DFT results

With r2SCAN, we obtain for wurtzite HgSe (P63mc) a density of 7.85 g/cm³, an energy above competing phases of 9 meV/atom, a cohesive energy of 1.75 eV/atom and a states at Fermi level of 0.01 per eV per atom. As measured, HgSe (F-43m) has a density of 8.25 g/cm³ (300 K) and a cohesive energy of 80 kcal/mol, or 1.73 eV per atom.
Calculations on SrMg2O3 (P-3m1) with r2SCAN yield a density of 4.38 g/cm³ and a cohesive energy of 5.06 eV/atom.
With PBEsol, we obtain for HfCuSiAs (P4/nmm) a density of 9.26 g/cm³, an energy above competing phases of 2 meV/atom and a states at Fermi level of 0.16 per eV per atom.
Calculations on Pt4Cu3Ga (Pmmm) with r2SCAN yield a density of 15.79 g/cm³, an energy above competing phases of 11 meV/atom, a cohesive energy of 4.99 eV/atom and a states at Fermi level of 0.39 per eV per atom.
Calculations on SrNdGaO4 (I4mm) with BEEF-vdW yield a density of 6.42 g/cm³ and an energy above competing phases of 66 meV/atom.
Calculations on Li2CaSiS4 (I-42m) with r2SCAN yield a density of 2.26 g/cm³, an energy above competing phases of 9 meV/atom and a cohesive energy of 4.23 eV/atom.
Calculations on Al2PN (P-3m1) with r2SCAN yield a density of 2.61 g/cm³ and a cohesive energy of 4.64 eV/atom.
Calculations on SmNbB4 (P6/mmm) with r2SCAN yield a density of 7.36 g/cm³, an energy above competing phases of -19 meV/atom and a states at Fermi level of 0.14 per eV per atom.
Calculations on Ba3Au4Sn4 (Immm) with r2SCAN yield a density of 8.64 g/cm³, an energy above competing phases of 35 meV/atom, a cohesive energy of 3.66 eV/atom and a states at Fermi level of 0.58 per eV per atom.
With r2SCAN+rVV10, we obtain for Cu2HgGeTe3Se (Cm) a density of 6.68 g/cm³, an energy above competing phases of 14 meV/atom and a cohesive energy of 3.07 eV/atom.
Calculations on InSbTe3 (P2/m) with r2SCAN+rVV10 yield a density of 6.44 g/cm³, an energy above competing phases of 17 meV/atom, a cohesive energy of 2.85 eV/atom and a states at Fermi level of 0.30 per eV per atom.
Calculations on Sc5O2 (C2/c) with r2SCAN yield a density of 3.64 g/cm³, an energy above competing phases of 47 meV/atom, a cohesive energy of 5.48 eV/atom and a states at Fermi level of 0.17 per eV per atom.
Calculations on Hf2Pt3 (Cmcm) with r2SCAN+rVV10 yield a density of 18.00 g/cm³, an energy above competing phases of 11 meV/atom, a cohesive energy of 7.53 eV/atom and a states at Fermi level of 0.43 per eV per atom.
With r2SCAN+rVV10, we obtain for CaAg2S2 (P-3m1) a density of 5.21 g/cm³, an energy above competing phases of 20 meV/atom and a cohesive energy of 3.98 eV/atom.
With r2SCAN, we obtain for Hf4MoIr3 (Im-3m) a density of 16.59 g/cm³, an energy above competing phases of 13 meV/atom, a cohesive energy of 7.46 eV/atom and a states at Fermi level of 0.47 per eV per atom.
Calculations on Mg2SnSiN4 (I-42m) with r2SCAN+rVV10 yield a density of 4.35 g/cm³, an energy above competing phases of 72 meV/atom and a cohesive energy of 4.81 eV/atom.